{"compound": "V3Cr2B6", "space_group": "Cmmm, no. 65", "method": "DFT (r2SCAN)", "worst-axis resistivity scaling figure of merit ρ_0 × λ [×10⁻¹⁶ Ω m²]": 14.4}
{"compound": "NaCl-type CdTe", "method": "r2SCAN+rVV10", "average imaginary part of the interband relative permittivity (800–2500 nm)": 0.03}